Calculated properties

Task: estimate the ωB97M-V/SMD//B3LYP-D4 result for the aqueous InF2(H2O)-NHIn(OH)2(H2O) + H3PO4 reaction (In–N cleavage, InN cluster model) (explicit solvation by 3 further H2O, 1 mol dm⁻³ etchant, mechanism in which the metal first coordinates the new ligand) (remark: this method missed its lab check; includes the metal's uptake of water; the metal may hold too few waters; forms with a further bridge, which can be much lower, were left out).
Answer: electronic energy of the reactant complex relative to the separated reactants -183.8 kJ/mol, electronic energy of the first transition state relative to the separated reactants (In-O forms) -162.9 kJ/mol, electronic energy of the intermediate relative to the separated reactants (with the bond whole and a new group other than water on the metal) -194.5 kJ/mol, electronic energy of the second transition state relative to the separated reactants (In-N breaks and H transfer) -121.4 kJ/mol and electronic energy of the product complex relative to the separated reactants -218.3 kJ/mol

Q: What does ωB97M-V/SMD//B3LYP-D4 give for oxidation of the Ge-Ge bond of cluster-model germanium, Ge(OH)3-GeH3, by H2O2 with added HCl in water (3 additional explicit water molecules, 1 M preassociated etchant, stepwise oxidation) (remark: this method missed its lab check)?
A: The electronic energy of the reactant complex relative to the separated reactants is -54.2 kJ/mol, the electronic energy of the first transition state relative to the separated reactants (Ge-Cl forms and Ge-Ge breaks) is -9.0 kJ/mol, the electronic energy of the intermediate relative to the separated reactants (with the bond broken and nothing in its place) is -32.7 kJ/mol, the electronic energy of the second transition state relative to the separated reactants (2 Ge-O bonds form, Ge-Cl breaks and O-O breaks) is 53.1 kJ/mol and the electronic energy of the product complex relative to the separated reactants is -428.3 kJ/mol.

Task: estimate the ωB97M-V/SMD//B3LYP-D4 result for peroxyacetic acid/HF oxidation of the Si-H bond in the SiGe cluster model SiH2(GeH3)-H, in water (3 additional explicit water molecules, 1 M preassociated etchant, stepwise oxidation) (remark: this method missed its lab check).
Answer: electronic energy of the reactant complex relative to the separated reactants -21.1 kJ/mol, electronic energy of the intermediate relative to the separated reactants (adduct) 55.7 kJ/mol, electronic energy of the second transition state relative to the separated reactants (H-O forms, Si-H breaks and O-O breaks) 93.2 kJ/mol and electronic energy of the product complex relative to the separated reactants -456.5 kJ/mol

Q: What does ωB97M-V/SMD//B3LYP-D4 give for aqueous-phase oxidation by H2O2 of the Si-H bond in silicon modeled as a SiH(SiH3)2-H cluster (+1 explicit H2O, [etchant] = 1 M, multi-step oxidation mechanism) (remark: this method missed its lab check)?
A: The electronic energy of the reactant complex relative to the separated reactants is -15.1 kJ/mol, the electronic energy of the first transition state relative to the separated reactants (Si-O forms) is 90.2 kJ/mol, the electronic energy of the intermediate relative to the separated reactants (adduct) is 85.4 kJ/mol, the electronic energy of the second transition state relative to the separated reactants (H-O forms, Si-H breaks and O-O breaks) is 112.2 kJ/mol and the electronic energy of the product complex relative to the separated reactants is -439.0 kJ/mol.

Q: What does ωB97M-V/SMD//B3LYP-D4 give for the aqueous cleavage of the Al-As bond of Al(OH)2(H2O)-AsH2 (a cluster model of AlAs) by HCl (3 further explicit waters, etchant at 1 mol/L, its parts already together, direct path with no adduct) (remark: this method missed its lab check; includes the metal's uptake of water; the metal may hold too few waters)?
A: The electronic energy of the reactant complex relative to the separated reactants is -84.3 kJ/mol, the electronic energy of the first transition state relative to the separated reactants (H transfer) is -24.3 kJ/mol, the electronic energy of the intermediate relative to the separated reactants (with the bond whole and no new group other than water on the metal) is -129.5 kJ/mol, the electronic energy of the second transition state relative to the separated reactants (Al-Cl forms and Al-As breaks) is -93.2 kJ/mol and the electronic energy of the product complex relative to the separated reactants is -140.9 kJ/mol.

Q: What does ωB97M-V/SMD//B3LYP-D4 give for the bond-cleaving attack of HF, accompanied by H3PO4, on the Si–N bond of the Si3N4 cluster model Si(NH2)(OH)2-N(SiH3)2 in water (explicit solvation by 3 extra waters, 1 molar etchant in preassociated form, associative channel) (remark: this method missed its lab check)?
A: The electronic energy of the reactant complex relative to the separated reactants is -84.7 kJ/mol, the electronic energy of the first transition state relative to the separated reactants (Si-F forms and H transfer) is -69.1 kJ/mol, the electronic energy of the first intermediate relative to the separated reactants (adduct) is -113.5 kJ/mol, the electronic energy of the second transition state relative to the separated reactants (H transfer) is -92.7 kJ/mol, the electronic energy of the second intermediate relative to the separated reactants (adduct) is -114.4 kJ/mol and the electronic energy of the third transition state relative to the separated reactants (Si-N breaks) is -94.0 kJ/mol.

Task: estimate the ωB97M-V/SMD//B3LYP-D4 result for the aqueous cleavage of the Si-Si bond of Si(OH)-Si at a corner of a ten-atom cage cut from silicon and capped with H, as on a (111) face (a cluster model of silicon) by water (helped by NH3) (microsolvated by 3 additional H2O, c(etchant) = 1 mol/L, direct path without an adduct) (remark: this method missed its lab check).
Answer: electronic energy of the reactant complex relative to the separated reactants -48.5 kJ/mol, electronic energy of the first transition state relative to the separated reactants (Si-O forms, Si-Si breaks and H transfer) -2.8 kJ/mol, electronic energy of the intermediate relative to the separated reactants (with the bond broken and a new group on the center) -27.0 kJ/mol, electronic energy of the second transition state relative to the separated reactants (H transfer) 0.6 kJ/mol and electronic energy of the product complex relative to the separated reactants -108.4 kJ/mol

Q: What does ωB97M-V/SMD//B3LYP-D4 give for Si-O bond breaking by F⁻(aq) in SiO2 modeled as a Si(OH)2F-OSiH3 cluster (2 additional explicit water molecules, 1 M etchant, associative mechanism) (remark: this method missed its lab check)?
A: The electronic energy of the reactant complex relative to the separated reactants is -66.3 kJ/mol, the electronic energy of the first transition state relative to the separated reactants (Si-F forms) is -63.7 kJ/mol, the electronic energy of the intermediate relative to the separated reactants (adduct) is -88.8 kJ/mol, the electronic energy of the second transition state relative to the separated reactants (Si-O breaks) is -25.0 kJ/mol and the electronic energy of the product complex relative to the separated reactants is -76.9 kJ/mol.

Q: What does ωB97M-V/SMD//B3LYP-D4 give for the aqueous Ti(OH)3-OTi(OH)3 + HF2⁻ reaction (Ti–O cleavage, TiO2 cluster model) (explicit solvation by 4 further H2O, 1 mol dm⁻³ etchant, mechanism in which the metal first coordinates the new ligand) (remark: this method missed its lab check; includes the metal's uptake of water; the metal may hold too few waters; forms with a further bridge, which can be much lower, were left out)?
A: The electronic energy of the reactant complex relative to the separated reactants is -103.8 kJ/mol, the electronic energy of the first transition state relative to the separated reactants (Ti-F forms) is -97.3 kJ/mol, the electronic energy of the first intermediate relative to the separated reactants (with the bond whole and a new group other than water on the metal) is -135.3 kJ/mol, the electronic energy of the second transition state relative to the separated reactants (Ti-F forms) is -111.1 kJ/mol, the electronic energy of the second intermediate relative to the separated reactants (with the bond whole and a new group other than water on the metal) is -155.0 kJ/mol and the electronic energy of the third transition state relative to the separated reactants (Ti-O breaks) is -114.9 kJ/mol.

Q: What does ωB97M-V/SMD//B3LYP-D4 give for the aqueous SiH2(GeH3)-OH + HF reaction (Si–O cleavage, SiGe cluster model) (3 additional explicit water molecules, 1 M etchant, associative mechanism) (remark: this method missed its lab check)?
A: The electronic energy of the reactant complex relative to the separated reactants is -29.8 kJ/mol, the electronic energy of the first transition state relative to the separated reactants (Si-F forms and 2 H transfers) is -0.1 kJ/mol, the electronic energy of the first intermediate relative to the separated reactants (adduct) is -1.7 kJ/mol, the electronic energy of the second transition state relative to the separated reactants (2 H transfers) is -3.3 kJ/mol, the electronic energy of the second intermediate relative to the separated reactants (adduct) is -48.5 kJ/mol and the electronic energy of the product complex relative to the separated reactants is -45.5 kJ/mol.

Q: What does ωB97M-V/SMD//B3LYP-D4 give for Si-Ge bond breaking by F⁻(aq) in SiGe modeled as a SiH2(GeH3)-GeH3 cluster (6 additional explicit water molecules, 1 M etchant, associative mechanism) (remark: this method missed its lab check)?
A: The electronic energy of the reactant complex relative to the separated reactants is -27.5 kJ/mol, the electronic energy of the first transition state relative to the separated reactants (Si-F forms) is -5.9 kJ/mol, the electronic energy of the first intermediate relative to the separated reactants (adduct) is -11.6 kJ/mol, the electronic energy of the second intermediate relative to the separated reactants (with the bond broken and a new group on the center) is 17.4 kJ/mol, the electronic energy of the third intermediate relative to the separated reactants (with the bond broken and a new group on the center) is 10.0 kJ/mol and the electronic energy of the fourth transition state relative to the separated reactants (H transfer) is 38.2 kJ/mol.

Task: estimate the ωB97M-V/SMD//B3LYP-D4 result for the aqueous cleavage of the Si-C bond of SiF3-CH2NH2 (a cluster model of a low-k film, as made or after a plasma) by F⁻ (3 additional explicit water molecules, 1 M etchant, associative mechanism) (remark: this method missed its lab check).
Answer: electronic energy of the reactant complex relative to the separated reactants -29.4 kJ/mol, electronic energy of the first intermediate relative to the separated reactants (adduct) -130.6 kJ/mol, electronic energy of the second transition state relative to the separated reactants (Si-F forms) -97.5 kJ/mol, electronic energy of the second intermediate relative to the separated reactants (adduct) -130.8 kJ/mol, electronic energy of the third transition state relative to the separated reactants (Si-C breaks and 3 H transfers) -10.3 kJ/mol and electronic energy of the product complex relative to the separated reactants -200.3 kJ/mol

Task: estimate the ωB97M-V/SMD//B3LYP-D4 result for the aqueous cleavage of the Ge-O bond of Ge(OH)3-OGe(OH)3 (a cluster model of GeO2) by H3PO4 (2 further explicit waters, etchant at 1 mol/L, associative path) (remark: this method missed its lab check).
Answer: electronic energy of the reactant complex relative to the separated reactants -70.0 kJ/mol, electronic energy of the first transition state relative to the separated reactants (Ge-O forms) -44.8 kJ/mol, electronic energy of the first intermediate relative to the separated reactants (adduct) -60.1 kJ/mol, electronic energy of the second transition state relative to the separated reactants (H transfer) -32.1 kJ/mol, electronic energy of the second intermediate relative to the separated reactants (adduct) -49.7 kJ/mol and electronic energy of the third transition state relative to the separated reactants (Ge-O breaks) -42.2 kJ/mol